* MnNiB2P2 (P1), on the lattice of MnIrB2P2: PBEsol DOS within ~0.2 eV of E$_F$ 0.469 states/eV per atom, spin polarization near E$_F$ -27.00 %, maximum local spin moment 2.385 μB
* Nb3W4Mo (Cmm2), -1% biaxial strain in the (001) plane: LAK DOS within ~0.2 eV of E$_F$ 0.583 states/eV per atom